Computed values

PET-OMat-S (machine-learned potential) predicts that Y2ZnHg (space group Fm-3m, No. 225) has an YZn–YHg mixing energy (Pm-3m endmembers as reference) of 18.37 meV atom⁻¹.